First-principles data

At the DFT (LDA) level, NiP2GeSe6 (space group C2) shows a largest spin moment on one atom of 1.054 μB.